First-principles data

| formula | space group | system | theory | work function [eV] |
|---|---|---|---|---|
| CaZr2C2O | P4/nmm | (001) surface | r2SCAN | 1.45 |
| (001) Au4Hf5 surface | I4/mmm | - | r2SCAN | 4.69 |